DFT results

Compound  Symmetry  System  Functional  net spin moment [μ_B/atom]
Hf2MnAu9  P4/mmm  on the lattice of Nb2MnAu9  r2SCAN  0.41